Calculated properties

| compound | symmetry | case | functional | result | measured |
|---|---|---|---|---|---|
| cubic perovskite KPaO$_{3}$ | - | - | DFT (r2SCAN) | density 6.39 g/cm³; cohesive energy 6.52 eV/atom | - |
| Ta$_{3}$O$_{7}$ | I$\bar{4}$m2 | - | DFT (r2SCAN) | volume 13.6 Å³/atom | - |
| NaSrBe$_{2}$Ge$_{2}$ | P6$_{3}$/mmc | - | PBEsol with the coupling to phonons | Sommerfeld coefficient γ 9.79 mJ/(mol K²) | - |
| Ca$_{2}$Mg$_{14}$Ag$_{3}$ | R$\bar{3}$m | - | DFT-PBEsol | formation energy -0.14 eV/atom | - |
| Cs$_{2}$SiCl$_{6}$ | Fm$\bar{3}$m | - | DFT (r2SCAN) | net magnetic moment 0.00 μB/atom | - |
| ThNi$_{5}$H | P3m1 | - | DFT (r2SCAN) | volume 12.3 Å³/atom | - |
| MnNiP | P-62m | - | DFT (r2SCAN) | largest atomic moment 3.24 μB; magnetisation 0.00 T; size of the spin polarisation at Fermi level 0.0 %; lead of parallel spins over the best other order -56 meV per magnetic atom | - |
| Yb$_{2}$MgF$_{6}$ | P2$_{1}$/c | - | DFT (r2SCAN) | density 7.00 g/cm³; energy above competing phases 47 meV/atom; cohesive energy 5.14 eV/atom | - |
| Tb$_{2}$Mg$_{3}$Si$_{3}$O$_{12}$ | I4$_{1}$/acd | - | DFT (r2SCAN) | volume 10.7 Å³/atom | - |
| ZrCd | P4/nmm | - | isotropic Eliashberg theory in PBEsol | superconducting temperature by isotropic Eliashberg theory 1.7 K | - |
| KInO$_{2}$ | R$\bar{3}$m | - | r²SCAN, averaged at 300 K | mean hole mass 2.14 mₑ | - |
| Pr$_{3}$AgO$_{6}$ | P$\bar{1}$ | - | DFT (r2SCAN) | volume 15.4 Å³/atom | - |
| rhenium nitride tetrachloride | I4 | - | r²SCAN+rVV10 | density 4.20 g/cm³; energy above competing phases 108 meV/atom; cohesive energy 3.65 eV/atom | - |
| α-quartz germanium dioxide | P3$_{1}$21 | - | a fit to the RPA's screening (on r²SCAN's bands) | inverse range of the screening 1.38 Å⁻¹ | - |
| KNaLuF$_{5}$ | P$\bar{1}$ | - | r²SCAN+rVV10 | static dielectric constant 7.1 | - |
| Sc$_{2}$PBr$_{2}$ | P$\bar{3}$m1 | - | r²SCAN+rVV10 | net magnetic moment 0.00 μB/atom | - |
| LiBiO$_{2}$ | Ibam | - | hybrid DFT (HSE06) | calculated least direct gap 3.20 eV | - |
| Mg$_{5}$InGa | C2/m | - | r²SCAN, from the optical spectrum | plasma energy of the free electrons 5.03 eV | - |
| Zr5Os3N | P63/mcm | - | a learned potential, quasi-harmonic to first order, on a structure that the potential relaxed and DFT didn't | thermal expansion along c at 300 K by a learned potential 6.9 10⁻⁶/K | - |
| strontium fluoroiodide | P6$_{3}$/mmc | - | hybrid DFT (HSE06) | calculated least direct gap 4.77 eV | - |
| wurtzite-stannite Cu$_{2}$HgSiS$_{4}$ | - | - | a calculation of effective masses (r²SCAN on HSE06's structure, without spin-orbit coupling) | distance from the holes' edge to the other spin's 0.00 eV; mean mass of the heavier carrier in r2SCAN 1.19 mₑ | - |
| CaB$_{6}$N$_{6}$Cl$_{2}$ | P3 | - | r²SCAN, static, by perturbation theory | powder-averaged static d 5.26 pm/V; largest static d for like polarisations 7.62 pm/V | - |
| BiCd$_{2}$O$_{2}$(AsO$_{4}$) | Cmc2$_{1}$ | - | DFT (r2SCAN) | formation energy -1.41 eV/atom | - |
| Cs$_{2}$TeI$_{4}$ | P4/mmm | - | r²SCAN+rVV10 | net magnetic moment 0.00 μB/atom | - |
| ramsdellite titanium dioxide | - | - | DFT (r2SCAN) | formation energy -3.29 eV/atom | TiO2 (phase not stated): formation enthalpy = -940 kJ/mol (298 K) |
| Mg$_{2}$VN$_{3}$ | Cmc2$_{1}$ | temperature: 300, grain: 20, mass of: Mg, mass: 65.4 | Boltzmann equation in r²SCAN, with Mg's mass set to 65.4 | mean lattice thermal conductivity at 300 K by the Boltzmann equation in r2SCAN, with one element's mass changed 21.14 W/(m K); lattice thermal conductivity in its best direction at 300 K by the Boltzmann equation in r2SCAN, with one element's mass changed 22.12 W/(m K); lattice thermal conductivity in its worst direction at 300 K by the Boltzmann equation in r2SCAN, with one element's mass changed 19.48 W/(m K); ratio of the best direction's lattice thermal conductivity to the worst's at 300 K by the Boltzmann equation in r2SCAN, with one element's mass changed 1.14; mean lattice thermal conductivity with one isotope of each element at 300 K by the Boltzmann equation in r2SCAN, with one element's mass changed 22.19 W/(m K); mean width of the phonons, as a share of their frequency, at 300 K by the Boltzmann equation in r2SCAN, with one element's mass changed 1.1 % | - |
| IrTeI | P2$_{1}$/m | - | r²SCAN+rVV10 | formation energy -0.22 eV/atom | - |
| thallium tricyanomethanide | P$\bar{1}$ | - | DD-r²SCANH with spin-orbit coupling | excess of the least direct gap over the band gap by DD-r2SCANH 0.07 eV | - |
| SbPO4 | P21/m | - | an independent-particle absorption spectrum (r²SCAN, shifted to G0W0's gap) | calculated height of the onset of absorption above the band gap 0.42 eV | - |
| CaHgGe | P6$_{3}$/mmc | - | DFT (r2SCAN) | density 7.13 g/cm³; energy above competing phases 33 meV/atom; cohesive energy 2.66 eV/atom; states at Fermi level 0.08 per eV per atom | - |
| BaHBr | P4/nmm | - | DFT (r2SCAN) | change of the mean refractive index with pressure 17.86 10⁻³ per GPa; largest stress-optic coefficient 7.35 per TPa; largest acousto-optic figure of merit for longitudinal sound 14.9 10⁻¹⁵ s³/kg | - |
| Li$_{3}$La$_{7}$(BO$_{3}$)$_{8}$ | P1 | - | DFT (r2SCAN) | net magnetic moment 0.00 μB/atom | - |